With TM, we obtain for WTi2Si2C5 [R3m] (at 2.5 GPa) an average DOS within approximately ±0.2 eV of the Fermi level of 0.327 states/eV per atom.

With WC, we obtain for TaSi$_3$C$_2$Ge$_2$ [P$\bar{4}$m2] (remark: doubtful) an average DOS within approximately ±0.2 eV of the Fermi level of 0.318 states/eV per atom.

Calculations on PdCo3GeSi3 [R3] (at 10 GPa) with rSCAN yield an average DOS within approximately ±0.2 eV of the Fermi level of 0.407 states/eV per atom.

With DFT-HSE06, we obtain for V$_6$RhPd [Pm$\bar{3}$] an average DOS within approximately ±0.2 eV of the Fermi level of 0.796 states/eV per atom, a G$_H$ of 110.6 GPa, a Young's modulus E in the Hill approximation of 286.7 GPa, a c$_{11}$ of 438.4 GPa, a c$_{12}$ of 132.8 GPa and a c$_{44}$ of 88.87 GPa.

With TM, we obtain for InBi [P-6m2] (-2% uniaxial strain along [0001]) (remark: doubtful: it relaxed to a cell whose proportions differ from the given one's by over 8%) an average DOS within approximately ±0.2 eV of the Fermi level of 0.545 states/eV per atom, a Fermi velocity averaged over the Fermi surface of 11.07 10⁵ m/s, an elastic strain energy of 1.772 meV atom⁻¹ and a uniaxial stress (+ tensile, − compressive) of -1.514 GPa.

Calculations on NiCu$_6$Al [P4/mmm] with mBEEF yield an average DOS within approximately ±0.2 eV of the Fermi level of 0.403 states/eV per atom.

With DFT-PBEsol, we obtain for cubic PbVO3 [Pm-3m] an average DOS within approximately ±0.2 eV of the Fermi level of 0.358 states/eV per atom, a spin polarization near the Fermi level of 16.48 % and a largest atomic spin magnetic moment of 0.349 μB.

Calculations on Pt$_2$CuAl [P2/m] (+1% uniaxial strain along [001]) with DFT-PBEsol yield an average DOS within approximately ±0.2 eV of the Fermi level of 0.504 states/eV per atom, a Fermi velocity averaged over the Fermi surface of 5.008 10⁵ m/s, an elastic strain energy of 0.492 meV atom⁻¹ and a uniaxial stress (+ tensile, − compressive) of 1.380 GPa.

With vdW-DF2, we obtain for Sr$_2$TiNbO$_6$ [I4/m] an average DOS within approximately ±0.2 eV of the Fermi level of 0.253 states/eV per atom.

Calculations on TaPd$_2$Cu [I4/mmm] with WC yield an average DOS within approximately ±0.2 eV of the Fermi level of 0.505 states/eV per atom and a Fermi velocity averaged over the Fermi surface of 2.814 10⁵ m/s.

With SCAN, we obtain for Ta$_2$Nb$_2$VN$_5$ [P$\bar{6}$m2] (+3% biaxial strain in the (0001) plane) an average DOS within approximately ±0.2 eV of the Fermi level of 0.096 states/eV per atom.

With DFT-PBEsol, we obtain for LuZr$_4$In [Cmmm] an average DOS within approximately ±0.2 eV of the Fermi level of 1.160 states/eV per atom, a G$_H$ of 29.54 GPa, a Young's modulus E in the Hill approximation of 79.28 GPa, a Poisson's ratio (Hill) of 0.342, a v$_L$ (polycrystal) of 3.922 km/s and a S-wave velocity of the polycrystalline material of 1.923 km/s.

With DFT-PBEsol, we obtain for Ti$_6$SnBi$_2$ [P$\bar{6}$2m] (on the lattice of Zr6SnBi2) an average DOS within approximately ±0.2 eV of the Fermi level of 1.187 states/eV per atom, a G$_H$ of 11.46 GPa, a Young's modulus E in the Hill approximation of 31.34 GPa, a c$_{11}$ of 53.66 GPa, a c$_{12}$ of 43.63 GPa and a c$_{13}$ of 24.55 GPa.

Calculations on WMoIr2Ni4 [Amm2, orthorhombic] with DFT-HSE06 yield an average DOS within approximately ±0.2 eV of the Fermi level of 0.489 states/eV per atom.

With DFT-HSE06, we obtain for Ag$_5$Al [Cmmm] an average DOS within approximately ±0.2 eV of the Fermi level of 0.252 states/eV per atom.

Calculations on δ-Al$_3$Ni$_2$ (+2.25% shear strain between [1-100] and [0001]) with DFT-HSE06 yield an average DOS within approximately ±0.2 eV of the Fermi level of 0.204 states/eV per atom.